Computed values

With HSE06, we obtain for Li2SiF6 (P321) a theoretical minimum vertical band gap of 11.03 eV.
With HSE12s, we obtain for AuCaAs (P-6m2) (+2.4% [1-100] uniaxial strain) a theoretical electronic band gap of 0.0 eV.
Calculations on Cu5Co (C2/m) (lattice fixed to that of CoNi5) with r2SCAN+SOC yield a near-Fermi-level density of states (DOS, window half-width ≈ 0.2 eV) of 0.388 states/eV per atom, a max. atomic spin moment m_s of 1.711 μ_B and a magnitude of the largest atomic orbital magnetic moment of 0.066 μ_B.
Calculations on B3N2P (Fmm2) with PBE0 yield a theoretical electronic band gap of 2.0 eV.